Relaxed structures from a DFT study of these cases:
- a Si vacancy with added 2 H near the interface of nitrided SiO2 on 4H-SiC(11-20)
- a Si vacancy near the interface of nitrided SiO2 on 4H-SiC(11-20)

They can include metastable forms and reference structures, such as a clean host or a free molecule. Learned potentials proposed many of the starting structures, and made any amorphous part.

A periodic cell (C68H6N12O60Si106, charge -2), relaxed in HSE06:
252
Lattice="10.6618 0 0 0 10.0772 0 0.2082 1.0451 27.3764" pbc="T T T"
Si 2.632 0.168 0.621
C 2.719 2.131 0.579
Si 8.009 0.406 0.748
Si 0.945 2.882 0.662
Si 9.95 5.388 0.701
Si 6.197 7.816 0.73
C 6.299 9.69 0.714
Si 6.259 2.853 0.806
Si 4.588 5.283 0.802
Si 0.938 7.841 0.79
N 7.844 2.152 0.924
N 0.873 4.644 0.864
N 6.209 4.604 0.91
N 4.626 7.035 0.915
N 10.013 7.136 0.908
N 1.004 9.604 0.862
C 0.035 2.127 2.141
C 8.931 4.667 2.13
C 3.617 9.657 2.134
Si 0.074 0.237 2.189
Si 5.374 0.262 2.218
Si 3.578 2.744 2.222
Si 8.905 2.776 2.195
C 3.579 4.64 2.23
Si 1.815 5.271 2.221
Si 7.161 5.283 2.215
C 1.877 7.152 2.225
C 7.208 7.169 2.153
Si 3.648 7.75 2.223
Si 8.982 7.797 2.196
C 8.961 9.7 2.162
C 5.34 2.144 2.256
Si 2.716 0.217 3.725
Si 8.066 0.248 3.749
C 2.687 2.116 3.731
Si 0.913 2.751 3.738
Si 9.819 5.283 3.741
Si 6.299 7.798 3.741
C 0.936 9.686 3.744
C 6.284 9.691 3.731
C 8.059 2.151 3.756
Si 6.267 2.767 3.778
C 0.931 4.644 3.752
C 6.283 4.66 3.763
Si 4.493 5.274 3.777
C 4.519 7.174 3.767
C 9.832 7.184 3.751
Si 0.957 7.793 3.766
Si 0.057 0.238 5.296
Si 5.392 0.24 5.285
C 0.044 2.132 5.275
C 5.376 2.135 5.287
Si 3.596 2.75 5.288
Si 8.934 2.761 5.304
C 3.601 4.64 5.29
C 8.937 4.651 5.274
Si 1.825 5.273 5.298
Si 7.162 5.285 5.304
C 1.842 7.17 5.283
C 7.178 7.177 5.26
Si 3.621 7.795 5.3
Si 8.949 7.799 5.297
C 3.612 9.685 5.262
C 8.943 9.689 5.277
C 2.711 2.131 6.814
C 8.044 2.137 6.826
Si 0.936 2.756 6.827
Si 6.267 2.761 6.835
C 0.938 4.645 6.818
C 6.274 4.65 6.823
Si 4.5 5.277 6.835
Si 9.826 5.282 6.831
C 4.508 7.172 6.815
C 9.838 7.175 6.814
Si 0.951 7.794 6.829
Si 6.284 7.8 6.812
C 0.946 9.685 6.821
C 6.275 9.688 6.804
Si 2.722 10.314 6.824
Si 8.051 10.318 6.832
C 5.377 2.129 8.343
C 10.707 2.132 8.348
C 1.854 7.171 8.334
C 7.162 7.183 8.31
C 3.612 9.685 8.347
Si 3.607 2.756 8.367
Si 8.929 2.76 8.38
C 3.606 4.645 8.351
C 8.934 4.649 8.353
Si 1.833 5.278 8.362
Si 7.159 5.298 8.377
Si 3.628 7.794 8.368
Si 8.938 7.792 8.367
C 8.942 9.686 8.351
Si 5.394 10.311 8.365
Si 10.714 10.314 8.377
C 2.708 2.131 9.892
C 8.039 2.132 9.903
Si 0.932 2.751 9.897
Si 6.258 2.766 9.892
C 0.936 4.64 9.879
C 6.268 4.639 9.883
Si 4.508 5.28 9.897
Si 9.818 5.289 9.905
C 4.515 7.173 9.888
C 9.868 7.177 9.865
Si 0.956 7.794 9.873
Si 6.319 7.781 9.931
C 0.951 9.684 9.904
C 6.28 9.683 9.873
Si 2.726 10.314 9.906
Si 8.047 10.31 9.912
C 7.264 7.107 11.282
C 10.709 2.118 11.419
C 5.367 2.161 11.393
Si 3.6 2.764 11.436
C 3.612 4.647 11.413
C 8.935 4.623 11.433
Si 1.836 5.269 11.41
Si 7.165 5.33 11.42
C 1.841 7.172 11.382
Si 3.618 7.798 11.425
Si 8.916 7.779 11.412
C 3.611 9.695 11.431
C 8.942 9.685 11.43
Si 5.426 10.312 11.444
Si 8.925 2.745 11.462
Si 10.706 10.297 11.463
H 5.478 7.513 12.825
C 0.933 4.622 12.949
Si 9.845 5.283 12.932
C 9.894 7.163 12.93
Si 0.99 7.781 12.941
C 6.286 9.835 12.939
C 2.668 2.143 13.012
C 8.046 2.138 13.028
Si 0.898 2.716 12.981
Si 6.252 2.755 12.966
C 6.275 4.664 13.004
Si 4.489 5.281 12.97
C 4.458 7.142 12.976
Si 2.713 10.334 12.975
Si 8.02 10.275 12.994
C 0.955 9.672 13.055
H 6.731 7.642 14.063
N 2.002 7.105 14.216
N 10.595 2 14.3
N 5.212 2.185 14.265
N 3.488 4.625 14.287
N 9.022 9.57 14.336
Si 5.364 10.475 14.307
Si 3.644 2.883 14.439
Si 1.893 5.37 14.369
Si 3.58 7.838 14.436
Si 8.995 7.806 14.434
Si 9.014 2.766 14.5
C 9.027 4.663 14.536
Si 7.259 5.351 14.463
N 7.438 7.072 14.519
C 3.651 9.7 14.455
Si 10.593 10.328 14.523
H 3.132 10.064 15.35
O 6.301 10.17 15.598
O 0.961 5.111 15.707
O 9.806 7.121 15.716
H 8.454 2.272 15.78
O 6.474 4.822 15.799
Si 10.034 5.504 15.87
O 4.152 7.337 15.89
O 3.116 2.534 15.976
O 0.441 9.927 16.073
O 4.151 4.679 17.122
Si 5.74 5.023 17.189
Si 6.372 10.017 17.152
Si 3.324 3.323 17.376
O 9.581 5.081 17.384
Si 4.64 7.58 17.393
O 5.144 9.093 17.644
O 7.757 9.343 17.592
O 5.839 6.543 17.719
Si 0.532 9.974 17.688
O 6.404 1.382 17.843
O 1.909 3.588 18.092
O 0.426 1.436 18.151
O 6.381 3.998 18.266
O 1.937 9.401 18.263
O 4.199 2.499 18.485
O 3.449 7.321 18.467
O 10.069 9.179 18.567
Si 5.801 2.567 18.712
Si 0.951 2.675 19.008
Si 9.889 5.032 18.952
Si 8.517 9.308 18.996
O 0.455 6.032 19.325
Si 2.75 8.49 19.32
O 10.319 3.546 19.427
O 7.907 8.049 19.811
O 8.637 5.511 19.88
O 8.249 10.605 19.95
O 3.923 9.317 20.064
O 6.265 2.349 20.238
O 1.797 2.199 20.305
O 1.807 7.889 20.503
Si 0.674 6.778 20.739
Si 8.45 6.872 20.749
Si 7.182 1.226 20.947
O 9.916 7.391 21.235
Si 4.549 9.788 21.463
O 6.128 10.167 21.456
O 3.727 1.039 21.845
Si 2.345 1.849 21.758
O 1.04 5.711 21.913
O 7.481 6.624 22.016
O 8.035 1.983 22.11
O 1.172 0.993 22.49
O 4.308 8.599 22.535
O 2.667 3.167 22.65
O 9.676 4.126 22.663
O 7 4.236 22.946
Si 8.316 3.285 23.034
Si 0.18 5.162 23.171
Si 6.851 5.817 23.28
O 5.315 6.329 23.542
Si 4.939 7.901 23.838
O 10.19 6.371 23.992
O 6.391 8.544 24.067
Si 1.021 10.858 24.083
Si 2.322 3.398 24.211
O 1.203 4.543 24.247
O 1.9 9.6 24.537
O 10.134 10.74 24.452
O 8.567 2.787 24.56
O 7.699 6.003 24.656
O 1.65 2.069 24.832
O 7.56 10.526 25.014
O 3.597 3.757 25.112
Si 9.102 6.67 25.128
O 3.996 8.239 25.123
O 8.883 8.267 25.055
Si 8.885 1.344 25.202
Si 7.428 8.941 25.21
Si 2.844 9.183 25.782
Si 4.041 3.997 26.648
O 9.537 6.137 26.588
O 6.901 8.413 26.63
O 3.386 10.497 26.622
O 9.15 1.336 26.784
O 5.592 3.478 26.846
H 0.422 3.622 26.795
O 1.883 8.377 26.799
O 4.115 5.622 26.863
H 5.969 11.083 27.202
